First-principles data

Task: estimate the PBEsol result for ScInN₂ (R-3m).
Answer: m_h* (harmonic average over directions) 0.403 m_e, Hill shear modulus 121.1 GPa, Young's modulus (Voigt–Reuss–Hill average) 301.3 GPa, elastic stiffness constant C11 382.0 GPa and elastic stiffness constant C12 112.3 GPa

Q: What does SOGGA11 give for Hf2SSe3 (P-3m1)?
A: The m_h* (harmonic average over directions) is 0.289 m_e.

Task: estimate the LDA result for LiYAuAl (F-43m).
Answer: m_h* (harmonic average over directions) 0.355 m_e

Task: estimate the rVV10 result for Be₂Si₂PSb₃ (C2).
Answer: m_h* (harmonic average over directions) 0.220 m_e